DFT results

* zinc tin bromide (ZnSnBr$_{6}$), 2D sheet: DFT-PBE theoretical E$_{g}$^dir 2.018 eV
* ScInAl2O6 (space group P-3m1), -2% uniaxial strain along [11-20]: DFT-PBE theoretical E$_{g}$^dir 3.204 eV
* hexagonal ZrSiC$_{2}$ (space group P6$_{3}$mc), biaxial ε$_{∥}$ = -1%, (0001) plane: GLLB-SC theoretical E$_{g}$^dir 1.782 eV
* monoclinic yttrium gallium aluminum nitride (YGaAlN$_{3}$) (space group Cm), -0.75% uniaxial deformation along [001]: HSE06@PBE theoretical E$_{g}$^dir 3.745 eV